First-principles data

DFT (r2SCAN) predicts that the (211) surface of NaPt4Ga2 (space group P42/mnm) has a surface energy σ of 1.28 J m-2.
r2SCAN+rVV10 gives a (0 0 1)-oriented surface of monoclinic lanthanum orthoarsenate (LaAsO4) (space group P2_1/c, no. 14) a surface energy σ of 0.82 J m-2.
r2SCAN+rVV10 predicts that a (11-20)-oriented surface of hexagonal ruthenium monoboride (RuB) (space group P-6m2, no. 187) has a surface energy σ of 3.52 J m-2.
DFT (r2SCAN) predicts that a (3 3 1)-oriented surface of cubic Re2FeSn (space group F-43m, no. 216) has a surface energy σ of 1.34 J m-2.
DFT (r2SCAN) gives the (116) surface of Ca2Pt7InAs3 (space group I-4m2) a surface energy σ of 0.93 J m-2.
DFT (r2SCAN) predicts that the (103) surface of Zn2GeS4 (space group I-4) (remark: may be polar) has a surface energy σ of 0.64 J m-2.
DFT (r2SCAN) predicts that a (20-21)-oriented surface of hexagonal Zr6NiAl2 (space group P-62m, no. 189) (non-spin-polarized) has a surface energy σ of 1.84 J m-2.
DFT (r2SCAN) predicts that a (1 1 1)-oriented surface of orthorhombic Cu2InS3 (space group Fdd2, no. 43) has a surface energy σ of 0.52 J m-2.
DFT (r2SCAN) gives the (011) surface of Rh4GeSb3 (space group Pm) a surface energy σ of 1.06 J m-2.
DFT (r2SCAN) predicts that a (21-30)-oriented surface of hexagonal gadolinium indate (GdInO3) (space group P6_3cm, no. 185) has a surface energy σ of 1.12 J m-2.
DFT (r2SCAN) gives a (1 1 3)-oriented surface of tetragonal GdZrCu4Si4 (space group P4/mmm, no. 123) a surface energy σ of 1.53 J m-2.
DFT (r2SCAN) gives a (11-20)-oriented surface of rhombohedral iridium(VI) oxide (IrO3) (space group R-3c, no. 167) a surface energy σ of 0.95 J m-2.
r2SCAN+rVV10 predicts that a (01-12)-oriented surface of rhombohedral Sc3AsTe2 (space group R-3m, no. 166) has a surface energy σ of 0.91 J m-2.
DFT (r2SCAN) gives a (1 1 0)-oriented surface of orthorhombic Li4Pr3Ge4 (space group Immm, no. 71) a surface energy σ of 1.01 J m-2.
DFT (r2SCAN) gives a (2 1 1)-oriented surface of sillenite bismuth silicon oxide a surface energy σ of 0.59 J m-2.
DFT (r2SCAN) gives a (0 0 1)-oriented surface of tetragonal HfAu (space group P4/nmm, no. 129) a surface energy σ of 1.49 J m-2.
DFT (r2SCAN) predicts that the (010) surface of Cu8Mg4Ge4Te15S (space group Cm) has a surface energy σ of 0.40 J m-2.
DFT (r2SCAN) predicts that a (41-50)-oriented surface of rhombohedral La3Au4 (space group R-3, no. 148) has a surface energy σ of 0.93 J m-2.
r2SCAN+U gives a (1 0 -1)-oriented surface of triclinic Ba8Ca8Mo7SeF56 (space group P1, no. 1) a surface energy σ of 0.50 J m-2.
DFT (r2SCAN) gives a (0 0 1)-oriented surface of monoclinic CaLaMgTaO6 (space group Pc, no. 7) a surface energy σ of 1.44 J m-2.
DFT (r2SCAN) predicts that the (11-20) surface of rhombohedral KNbO3 (space group R3m) has a surface energy σ of 1.02 J m-2.
r2SCAN+rVV10 gives a (0001)-oriented surface of trigonal LiScTeSe (space group P3m1, no. 156) (remark: may be polar) a surface energy σ of 0.45 J m-2.
r2SCAN+rVV10 gives a (0 2 3)-oriented surface of orthorhombic Sc4PS2 (space group Cmcm, no. 63) a surface energy σ of 1.15 J m-2.
r2SCAN+U+rVV10 gives a (0 1 -1)-oriented surface of triclinic Cu2VO3(AsO4) (space group P-1, no. 2) a surface energy σ of 0.68 J m-2.
DFT (PBEsol) gives a (3 2 1)-oriented surface of tetragonal pentamolybdenum trisilicide a surface energy σ of 2.75 J m-2.
DFT (r2SCAN) predicts that a (1 1 0)-oriented surface of tetragonal Zn2GaPN4 (space group I-4, no. 82) (remark: may be polar) has a surface energy σ of 2.28 J m-2.
r2SCAN+rVV10 gives a (1 1 -1)-oriented surface of monoclinic LaBiO4 (space group P2_1/c, no. 14) a surface energy σ of 0.97 J m-2.
DFT (r2SCAN) gives a (2 0 -1)-oriented surface of monoclinic Hf3ZrN2 (space group C2/m, no. 12) a surface energy σ of 2.25 J m-2.
DFT (r2SCAN) gives a (10-11)-oriented surface of hexagonal SrNi2Pt3 (space group P6/mmm, no. 191) a surface energy σ of 1.73 J m-2.
r2SCAN+rVV10 predicts that a (1 0 0)-oriented surface of monoclinic tetrafluorobenzoquinone (C6O2F4) (space group P2_1/c, no. 14) has a surface energy σ of 0.10 J m-2.
DFT (r2SCAN) predicts that a (0 0 1)-oriented surface of orthorhombic La4Cu3Si (space group Pmm2, no. 25) has a surface energy σ of 0.58 J m-2.
DFT (r2SCAN) gives a (0 0 1)-oriented surface of tetragonal LaZrPd6 (space group P4/mmm, no. 123) a surface energy σ of 1.38 J m-2.